First-principles data

formula & functional & remark & distance to the nearest W atom (at the easiest hop's saddle) [Å] & height above the clean surface's outermost atom (at the easiest hop's saddle) [Å] & Bader charge (at the easiest hop's saddle) [e] & magnitude of its Hirshfeld spin moment (at the easiest hop's saddle) [μB] \\
\hline
V/W(100) (single adatom) & r²SCAN+rVV10 & the slab's magnetism may be an artefact & 2.28 & 1.11 & 0.48 & 1.68 \\
Hf adatom on bare WC(0001), W-terminated & r²SCAN+rVV10 & - & 2.62 & 2.12 & 0.66 & 1.03 \\